First-principles data

Calculations on ZrWS₂Te₂ (P6̄m2, hexagonal) with PBE+D3(BJ) yield a density of 7.260 g/cm^3, a ⟨dNN⟩ of 2.650 Å, a lattice parameter a of 3.521 Å, a c-axis length of 12.66 Å and a mean distance d_avg of the 6 nearest atoms from the Zr site of 2.571 Å.
Calculations on ordered W₀.₅Mo₀.₅Se₂ (P6̄m2, hexagonal) with PBE+D3(BJ) yield a density of 8.326 g/cm^3, a ⟨dNN⟩ of 2.532 Å, a lattice parameter a of 3.279 Å, a c-axis length of 12.76 Å and a mean distance d_avg of the 3 nearest atoms from the Se site of 2.532 Å.
With PBE, we obtain for GeHf₂O₆ (C222, orthorhombic) a density of 4.372 g/cm^3, a ⟨dNN⟩ of 1.840 Å, a lattice parameter a of 6.039 Å, a b of 10.12 Å, a c-axis length of 6.531 Å and a mean distance d_avg of the 4 nearest atoms from the Hf site of 1.944 Å.
Calculations on hcp Ta (P63/mmc) with PBEsol yield a density of 16.59 g/cm^3, a ⟨dNN⟩ of 2.868 Å, a lattice parameter a of 2.868 Å, a c-axis length of 5.087 Å and a mean distance d_avg of the 12 nearest atoms from the Ta site of 2.951 Å. Experimentally, Ta (Im-3m) has a density of 16.654 g/cm³ (given as specific gravity).